According to ωB97M-V//PBE0-D3(BJ) in PySCF, the gas-phase reaction Al(C2H5)2(CH3) → AlH(C2H5)(CH3) + C2H4 (remark: this method missed its lab check on main-group barriers) has an activation enthalpy at 298 K (one step) of 126.7 kJ/mol.
According to rev-vdW-DF2//r²SCAN+rVV10, the reaction Mo(PhEt)2 → C16H19Mo* + H* (by C-H scission; Mo(PhEt)2 = bis(ethylbenzene)molybdenum) on clean (110) facet of Mo (1.12 nm² surface unit cell) (remark: r2SCAN+rVV10 missed its lab check on barriers; a lower path may exist; a structure isn't fully relaxed; crowded by its periodic images) has a transition-state energy (relative to the separated reactants) of -3.09 eV.
At the r²SCAN+rVV10 level, monoclinic P21/c ZrO2 doped with 6.25% Ti on the cation sites (epitaxially strained to the (111) plane of the polar phase at -2% biaxial strain, in its own lowest-energy orientation, single Zr30Ti2O64 SQS) (remark: not checked against measurements; the monoclinic phase is strongly distorted) shows a mean static permittivity (at fixed strain) of 23.6, a static permittivity normal to the film (at fixed strain, with its long axis at about 55° to the film's normal, its twofold axis at about 55° to the film's normal and the normal within its acute angle) of 21.4, a mean optical permittivity of 4.96, a lowest principal static permittivity (at fixed strain) of 17.1, a middle principal static permittivity (at fixed strain) of 23.2 and a highest principal static permittivity (at fixed strain) of 30.6.
At the DFT (r2SCAN) level, polar orthorhombic (Pca21) Hf0.5Zr0.5O2 with Mg on 3.12% of the cation sites and compensating vacancies on 1.56% of the O sites ((001) film at 0% biaxial strain, one quasi-random Zr16Hf15MgO63 cell, single domain, axis 1 the long one and 3 along the polarization as counted from fluorite) (remark: not checked against measurements) shows an elastic constant C44 of 85 GPa, an elastic constant C55 of 79 GPa and an elastic constant C66 of 118 GPa.
According to r²SCAN-D4//PBE0-D3(BJ), the gas-phase reaction RhCp(C2H4)2 + NH3 → Rh(NH2)(C2H4)2 + CpH (remark: not checked against measurements) has a reaction enthalpy at 298 K of 195.7 kJ/mol.
At the ωB97M-V/SMD//B3LYP-D4 with 12 explicit outer waters level, the aqueous equilibrium [AsO3(OH)]²⁻ ⇌ [AsO4]³⁻ + H⁺ (remark: this method missed its lab check; the method's mean absolute error on like measurements is 1.6 log units) shows a pKa at 25 °C of 13.0 and a standard Gibbs energy of reaction at 25 °C of 74.0 kJ/mol.
At the ωB97M-V//ωB97X-D3(BJ) level, the electron-induced heterolytic cleavage CrOCl4 → CrOCl3⁺ + Cl⁻ in the gas phase (remark: not checked against measurements; the double hybrid and the other functionals disagree; spin-contaminated) shows a thermochemical threshold energy at 0 K of 7.31 eV.
At the r²SCAN+rVV10 level, an isolated slab with 8 metal-atom layers built from bulk ferroelectric Pca21 ZrO2 in the (110) orientation (polar axis: c, biaxial strain: -1.5%, adsorbates: none) (remark: not checked against measurements) shows an in-plane stress along the cell's 5.01 Å edge (of the equally strained bulk crystal, positive if tensile) of -6.25 GPa, an in-plane stress perpendicular to the cell's 5.01 Å edge (of the equally strained bulk crystal, positive if tensile) of -6.83 GPa, an in-plane shear stress magnitude along the cell's 5.01 Å edge (of the equally strained bulk crystal) of 0.02 GPa, a surface stress along the cell's 5.01 Å edge (positive if tensile) of -2.64 N/m, a surface stress perpendicular to the cell's 5.01 Å edge (positive if tensile) of 0.89 N/m and a magnitude of the shear surface stress along the cell's 5.01 Å edge of 0.01 N/m.
At the optB88-vdW//rev-vdW-DF2 level, the reaction Ni(tmeda)Cl* + AlH(CH3)2Cl* → NiH(tmeda)Cl* + Al(CH3)2Cl* on Al/Ni-terminated NiAl(110) (tmeda: tetramethylethylenediamine) (remark: this method puts whole depositions too far uphill) shows a reaction energy (each species adsorbed separately) of -0.71 eV.
At the rev-vdW-DF2 level, loss of one H from AlH2(N(CH3)3)* to form AlH(N(CH3)3)* and H* on ruthenium (0001) (remark: this method puts whole depositions too far uphill) shows a reaction energy (each species adsorbed separately) of -0.03 eV.
According to r²SCAN with HSE06 band edges, a Hf substitutional on B (Hf_B) in zinc blende BP [F-43m, no. 216] (under the most favourable growth conditions for the dopant, Δμ_Hf = -2.34 eV and Δμ_B = -0.43 eV relative to the elemental phases) (remark: not converged with the cell's size; the defect may not keep this charge in a larger cell; not checked against measurements) has a formation energy with Fermi level at valence band top (charge +2) of 6.19 eV.
At the DFT (r2SCAN) level, an Ir substitutional on In (Ir_In) in bixbyite In2O3 (most stable configuration of each charge state) (remark: not checked against measurements) shows a transition level above valence band (+1/0) of 1.55 eV, a pressure coefficient of the transition level's height above the valence band (+1/0) of -1 meV/GPa and a pressure coefficient of the transition level's depth below the conduction band (+1/0) of 35 meV/GPa.
According to r²SCAN+rVV10, the reaction Si-O + HCl → Si-Cl + H-O of one molecule with one Si-O bond in SiCO glass without hydrogen (carbon content 9 at.%, represented by Si42C10O64) (attack at the Si of one SiO3C1 unit, 1.65 Å bond picked for low saddle-point energy, leaving O shared by 2 Si with a bridging angle of 92°) (remark: the glass is a bond-switching model) has a zero-point correction to the energy of the molecule beside the bond before it reacts (relative to the free gas and the empty glass) of 0.05 eV and a zero-point correction to the reaction energy (from the free gas and the empty glass) of 0.14 eV.
At the PBEsol at r²SCAN's lattice level, the S–H complex (S_O–H_i) in low quartz (SiO2) (charge -1, C1 symmetry, local vibrational mode: the only one, mainly a stretch of Si-H) shows a harmonic wavenumber of 2124 cm-1.
At the DFT (LDA) level, Hf0.5Zr0.5O2:(La,P) in the polar Pca2₁ phase, on 6.25% and 6.25% of cation sites respectively (fully relaxed Hf14Zr14La2P2O64 supercell, one special quasi-random structure) (remark: not checked against measurements; the polar phase is strongly distorted; a more distorted form of the stress-free polar phase is lower; uncertain, as one strain is very soft) shows a Hill bulk modulus of 182 GPa and a Hill shear modulus of 66 GPa.
According to ωB97M-V//PBE0-D3(BJ), gaseous Ni(OAc)2 (remark: a ground state's spin is unsure) has a ground-state spin multiplicity of 3.
At the scalar-relativistic MP2 level, a pair of neutral K and Fe atoms in vacuum (lowest-lying state found, classical elastic scattering, repulsive part of the interaction, vs. relative kinetic energy) (remark: not checked against measurements; far from CCSD(T), as second order isn't enough) shows a momentum-transfer cross section (at 100 eV) of 3.01 Å², a momentum-transfer cross section (at 300 eV) of 1.80 Å², a momentum-transfer cross section (at 1000 eV) of 0.965 Å² and a momentum-transfer cross section (at 3000 eV) of 0.461 Å².
According to RPBE on rescaled rev-vdW-DF2 geometries, a substitutional S atom in the top layer of Ta(110) (off-site relaxation of S) (remark: the same calculation in rev-vdW-DF2 missed its lab check on pure metals) has a substitution energy (S taken from gaseous H2S minus H2, Ta returned to solid Ta) of -1.66 eV and a segregation energy (from the like site 4.6 Å deep, negative if this site is favored) of -2.34 eV.
At the ωB97X-D3(BJ) level, gaseous WO2F2⁺ (doublet, cation of: difluorodioxotungsten) shows a Hirshfeld charge on the W atom of 1.26 e, a least positive Hirshfeld charge on one O atom of -0.09 e, a most positive Hirshfeld charge on one O atom of -0.01 e, a Hirshfeld charge on each F atom of -0.08 e, a Hirshfeld spin population on the W atom of -0.11 and a lowest Hirshfeld spin population on one O atom of 0.32.
At the rev-vdW-DF2 level, Si3H8* on Si-terminated IrSi(011) (setting with b < a < c) (remark: some starts fell apart, so it may be short-lived) shows a zero-point energy change on adsorption of -0.03 eV, a net Bader charge on the adsorbate of 0.02 e, a work function change on adsorption (one adsorbate per 1.57 nm²) of -0.45 eV and a highest harmonic wavenumber of the adsorbate of 2164 cm-1.
According to PBE0-D3(BJ)//ωB97X-D3(BJ), the gas-phase dissociative electron attachment e⁻ + HfF(NMe2)2 → Hf(NMe2)2 + F⁻ (remark: not checked against measurements) has a thermochemical threshold energy at 0 K of 3.52 eV.
At the RPBE//r²SCAN+rVV10 level, the reaction MoO2Cl2 → MoOCl2* + O* (dissociative adsorption) on unpassivated W(110) surface (surface cell area 1.13 nm²) (remark: r2SCAN+rVV10 missed its lab check on barriers; a barrierless path may exist; a higher saddle may lie on the way; a lower path may exist; a structure isn't fully relaxed; the saddle covers only a later part of the step) shows an activation barrier (from the start of the path) of 0.02 eV, a transition-state energy (relative to the separated reactants) of -2.75 eV and a reverse barrier of 0.16 eV.
According to transition-state theory on HSE06-D3(BJ)//r²SCAN+rVV10 with a ωB97M-V cluster correction, the reaction CH3* + H* → CH4(g) (recombinative desorption) at the two atoms of the upper terrace's last dimer (Si-CH3 and Ge-H) on otherwise H-passivated Si(001)-2×1 surface with rebonded SB steps (surface cell area 4.73 nm²) (remark: r2SCAN+rVV10 missed its lab check on barriers) has a log10 of the rate constant of crossing the barrier in s⁻¹ (400 °C) of -7.0, a log10 of the rate constant of crossing the barrier in s⁻¹ (600 °C) of -2.3, a log10 of the rate constant of crossing the barrier in s⁻¹ (800 °C) of 0.7 and a log10 of the rate constant of crossing the barrier in s⁻¹ (1000 °C) of 2.7.
According to rev-vdW-DF2, the reaction C2H5* → CH3* + CH2* on Si-terminated C49-TiSi2(021) (axes a < c < b) (remark: this method missed its lab check) has an activation barrier from the adsorbed reactant of 2.08 eV.
According to r²SCAN-D4/SMD//B3LYP-D4, the cleavage of the Sn–O bond by aqueous OH⁻ in the Sn(OH)2F-OSn(OH)3 cluster model of SnO2 (microsolvated by 3 additional H2O, c(etchant) = 1 mol/L, bond hydrolysis) (remark: this method missed its lab check; the metal has fewer neighbors than in many solids, so may react far more easily than its film; the metal may hold too few waters; ωB97M-V's barriers on metals are below measured ones; forms with a further bridge, which can be much lower, were left out) has a Gibbs energy barrier at 25 °C (largest rise from the reactants or any minimum reached first) of 44.3 kJ/mol and a log10 of the Eyring rate per bond in s⁻¹ (25 °C, 1 mol/L of etchant) of 5.0.
At the hybrid DFT (HSE06) level, an adatom of H on free-standing monolayer antimonene (buckled honeycomb) (remark: such values missed their lab check) shows a transition level above valence band (+1/0) of 0.60 eV, a transition level below conduction band (+1/0) of 1.20 eV, a transition level relative to the vacuum level (+1/0) of -4.64 eV, a transition level above valence band (0/-1) of 1.33 eV, a transition level below conduction band (0/-1) of 0.48 eV and a transition level relative to the vacuum level (0/-1) of -3.92 eV.
According to transition-state theory on ωB97M-V//r²SCAN+rVV10, Hf(NO3)4 adsorbed on amorphous HfO2 with 6.7 OH/nm² (surface cell area 1.19 nm², p = 10 Pa) (remark: not checked against measurements; a lower, reacted state exists; one patch of a glass that a learned potential made) has a log10 of the equilibrium fractional coverage by the intact molecule, ignoring reactions (250 °C) of 0.0.
According to DFT (r2SCAN), an O atom (bonded to 1 In, 1 Ga and 1 Zn; 3.98 Å from the defect) at an O vacancy (charge 0; the missing O was bonded to 2 In and 2 Zn; nearest metals In at 1.8 Å, In at 2.2 Å, Zn at 2.4 Å, Zn at 3.0 Å and Zn at 3.4 Å) in amorphous In-Ga-Zn oxide (In:Ga:Zn = 1:1:4) (remark: not checked against measurements; a learned potential made the glass; it may ionize in a larger cell; with the core hole its sign may differ) has an initial-state O 1s binding-energy shift (relative to its element's mean in the defect-free film) of -0.23 eV and an initial-state O 1s binding-energy shift (relative to the same atom without the defect) of 0.01 eV.
At the r²SCAN+rVV10 level, wurtzite GaN alloyed with Ca and Zr at 25% and 25% of the cation sites, respectively (fully relaxed Ga24Ca12Zr12N48 supercell, one special quasi-random structure) shows a volume per cation site of 27.44 Å³, a c/a ratio of 1.521 and a mean internal parameter u of 0.3966.
According to scalar-relativistic r²SCAN, a pair of neutral Ca and As atoms in vacuum (lowest state found, E_int/Vnn, with Vnn the nuclear repulsion energy) (remark: not checked against measurements) has a screening function (0.5 Å apart) of 0.0637, a screening function (0.6 Å apart) of 0.0420, a screening function (0.7 Å apart) of 0.0296, a screening function (0.8 Å apart) of 0.0218, a screening function (0.9 Å apart) of 0.0162 and a screening function (1 Å apart) of 0.0119.
According to LAK on r²SCAN geometries, the 14 Zn atoms in amorphous In-Ga-Zn oxide (In:Ga:Zn = 2:2:1) (defect-free, quenched sample 8) (remark: such values missed their lab check; a learned potential made the glass) has a mean size of the quadrupole coupling C_Q of ⁶⁷Zn (over all) of 22.0 MHz, a mean size of the quadrupole coupling C_Q of ⁶⁷Zn (over the 11 bonded to 4 O) of 21.6 MHz and a mean size of the quadrupole coupling C_Q of ⁶⁷Zn (over the 3 bonded to 5 O) of 23.5 MHz.
At the harmonic transition-state theory on RPBE//rev-vdW-DF2 level, the reaction Al(N(CH3)2)* + H* → Al* + HN(CH3)2* on Al-terminated Al3Ti(110) (remark: the saddle is only one stage's, and another may be higher; DFT didn't follow the whole path) shows a log10 of the backward rate constant in s⁻¹ (300 °C, per site at unit coverages) of 3.9.